- chalcopyrite GaAlAs2, (110) slab, 14.0 Å film: DFT (LDA) electron affinity χ 4.38 eV
- MgScGa, (110) film, about 9 Å thick: DFT-HSE06 electron affinity χ 3.75 eV
- AgTl2CrCl6 in C2/m, (010) surface, 6.9 Å film: HISS electron affinity χ 4.48 eV
- Hg2ZnS3 in Cmc21, (010) slab, 10.5 Å film: HSEsol electron affinity χ 4.56 eV
- TlGaSe2 in I4/mcm, (100) slab, 4.0 Å film: DFT-r2SCAN electron affinity χ 4.67 eV
- PbGeTeO6 in P312, (11-20) slab, 7.7 Å film: DFT-HSE06 electron affinity χ 4.05 eV
- As2SSe2 in R-3m, sheet, 3 layers: TM electron affinity χ 4.46 eV
- Al4PAsSb2 in P3m1, (11-20) slab, 8.3 Å film: HISS electron affinity χ 3.68 eV